When an isolated slab with 6 metal-atom layers built from bulk P42/nmc Hf₀.₅Zr₀.₅O₂ in the (110) orientation (3.6 x 3.6 x 5.2 Å reference cell for hkl, interleaved Hf and Zr planes, top and bottom surfaces each with 2 NH₃ adsorbed per 26 Å² cell) is calculated with PBEsol on r2SCAN+rVV10 geometries (remark: not checked against measurements), the total energy of the corresponding bulk phase relative to the bulk m-phase (P21/c) is 106.6 meV per cation.

When CCC* → C2* + C* on Si-terminated TaSi₂(101̄2) is calculated with harmonic transition-state theory on RPBE//rev-vdW-DF2 (remark: the surface itself rearranges), the 200 °C forward rate constant, log10(k/s⁻¹) is -7.4, the 300 °C forward rate constant, log10(k/s⁻¹) is -3.9, the 400 °C forward rate constant, log10(k/s⁻¹) is -1.3 and the log10 of the reverse rate constant in s⁻¹ at 300 °C, per site at unit coverages is 3.6.

When nitrogen incorporated in place of oxygen in an amorphous In-Ga-O network (In-to-Ga ratio of 3 to 1) (mean of the values at the individual sites) is calculated with r²SCAN (remark: a learned potential made the glass; not checked against measurements, and a related check on crystals missed; the RPA puts such levels lower in energy), the transition level ε(+/−) measured down from the CBM is 0.34 eV.

We ran B2GP-PLYP-D3(BJ)//ωB97X-D3(BJ) on the gas-phase DEA channel Mo(OAc)₃ + e⁻ → Mo(OAc)₂⁻ + OAc (remark: not checked against measurements; a ground state's spin is unsure) and found that its 0 K thermochemical limit for the reaction is 3.89 eV.

When the reaction O-H* + Ru(EtCp)(dmpd) → O-Ru(EtCp)* + Hdmpd (Ru(EtCp)(dmpd) = (2,4-dimethylpentadienyl)(ethylcyclopentadienyl)ruthenium) at a full inhibitor layer of butylphosphonic acid (bound by BuPO3H2 + OH* → PC4H10O3* + H2O; 0.7 per nm²) on SiOCH, modeled as methylated amorphous SiO₂ with 2.8 Si-CH₃ and 1.4 OH per nm² (A = 1.45 nm², P = 10 Pa) is calculated with transition-state theory on r2SCAN+rVV10 (remark: not checked against measurements; from a constrained structure, not a true saddle; one patch of a glass that a learned potential made; the slab may have a lower form; the top may be a constrained point on the way into the layer; with estimated vibrations), the log10 of the site-normalised net rate (s⁻¹) at 150 °C, parallel reactions not considered is -17.9, the log10 of the site-normalised net rate (s⁻¹) at 250 °C, parallel reactions not considered is -14.7 and the log10 of the site-normalised net rate (s⁻¹) at 350 °C, parallel reactions not considered is -12.5.

We ran transition-state theory on CCSD(T)//PBE0-D3(BJ) on the gas-phase reaction GaMe2(OiPr) + HF → GaMeF(OiPr) + CH4 (remark: not checked against measurements; the barrier from the reactants' complex may be much higher) and found that its log10 k_eff (s⁻¹) per molecule at 100 Pa co-reactant pressure and 200 °C is -2.3, its log10 k_eff (s⁻¹) per molecule at 100 Pa co-reactant pressure and 300 °C is -1.4 and its log10 k_eff (s⁻¹) per molecule at 100 Pa co-reactant pressure and 400 °C is -0.8.

When a Ga atom (bonded to 4 O; to 5 O without the defect; 3.23 Å from the defect) at an O vacancy (charge +2; the missing O was bonded to 1 In, 1 Ga and 1 Zn; nearest metals In at 2.4 Å, Zn at 2.4 Å, Ga at 3.2 Å, Ga at 3.3 Å and In at 3.4 Å) in amorphous indium gallium zinc oxide with an atomic ratio of In:Ga:Zn = 1:3:2 is calculated with r²SCAN (remark: such values missed their lab check; a learned potential made the glass; includes a lasting rearrangement of the glass), the gallium-71 quadrupolar coupling C_Q is 15.8 MHz and the quadrupolar asymmetry parameter η_Q is 0.84.

We ran r2SCAN+rVV10 on rescaled rev-vdW-DF2 geometries on subsurface O interstitial at the Si-terminated (112) surface of tetragonal MoSi₂ (1.2 × 10¹⁴ O atoms/cm², most stable position in the 2.15–4.3 Å depth range) (remark: the same calculation in rev-vdW-DF2 missed its lab check on pure metals) and found that its absorption energy E_abs (O from gaseous H₂O minus H₂, negative values exothermic) is 2.79 eV and its E − E(O on surface) is 3.79 eV.

We ran HSE06 (relaxed in HSE06) on the nitrogen-on-oxygen substitutional defect in amorphous indium-gallium-zinc oxide (In:Ga:Zn molar ratio of 3:1:2) (at an O site originally bonded to Zn at 1.94 Å, Ga at 1.95 Å, Zn at 2.06 Å, In at 2.24 Å) (remark: a learned potential made the glass; not checked against measurements, and a related check on crystals missed; one site in one model; may include the glass's own relaxation) and found that its donor ionization energy (+/0) is 0.25 eV, its transition level ε(0/−) measured down from the CBM is 1.26 eV, its transition level ε(+/−) measured from the VBM is 1.38 eV, its transition level ε(+/0) measured from the VBM is 1.88 eV and its acceptor ionization energy (0/−) is 0.87 eV.

When interstitial Cu in a-C:H (36 at.% H) (defect charge +1, E_F at mid-gap, mean over cells (lowest-energy site in each)) is calculated with PBEsol on r2SCAN geometries (remark: not checked against measurements; the glass is a bond-switching model; the glass settled further in some cells), the incorporation energy with respect to bulk Cu is 2.12 eV and the formation energy with μ_Cu set to the energy of an isolated Cu atom is -1.95 eV.

We ran CCSD(T)//ωB97X-D3(BJ) on the gas-phase ion-pair dissociation e⁻ + SiOCl₂ → SiOCl⁺ + Cl⁻ + e⁻ (remark: not checked against measurements) and found that its 0 K thermochemical limit for the reaction is 10.04 eV.

When a substitutional S impurity at a lattice site 0.7 Å beneath the (101̄0) surface of Ru (S shifts off the site during geometry optimization) is calculated with r2SCAN+rVV10 on rescaled rev-vdW-DF2 geometries (remark: the same calculation in rev-vdW-DF2 missed its lab check on pure metals), the S_Ru defect formation energy with chemical potentials from gas-phase H₂S minus H₂ for S and the elemental solid for Ru is -1.38 eV and the segregation energy E_seg with respect to the same type of site at a depth of 4.6 Å (negative if this site is favoured) is -3.49 eV.